{"compound": "ordered Hf₀.₅Ti₀.₅Ge₂", "space_group": "C2/m, #12", "system": "(110) surface plane, 11.8 Å film", "method": "optB88-vdW", "work function [eV]": 4.31}
{"compound": "ScPtNiGa", "space_group": "P-6m2", "system": "(11-20) surface, 4.1 Å film", "method": "hybrid DFT (HSE06)", "work function [eV]": 4.30}
{"compound": "Ti₂Ge", "space_group": "P6̄2m, #189", "system": "(101̄0) surface plane, 17.9 Å film", "method": "DFT (LDA)", "work function [eV]": 3.66}
{"compound": "FeB-type TiSi", "space_group": "Pnma, #62", "system": "(110) surface plane, 4.7 Å film", "method": "hybrid DFT (HSE06)", "work function [eV]": 4.46}
{"compound": "Ti₂Rh₆B", "space_group": "Fm3̄m, #225", "system": "(111) surface plane, 4.5 Å film", "method": "HISS", "work function [eV]": 5.00}
{"compound": "LaPdCuSn₂", "space_group": "P2₁/m, #11", "system": "(010) surface plane, 13.4 Å film", "method": "AM05", "work function [eV]": 3.72}
{"compound": "TaPtZn2", "space_group": "P4mm", "system": "(110) surface, 8.0 Å film", "method": "hybrid DFT (HSE06)", "work function [eV]": 4.49}
{"compound": "MgY₅Sc₄", "space_group": "P4/mmm, #123", "system": "(101) surface plane, 10.2 Å film", "method": "HSEsol", "work function [eV]": 3.26}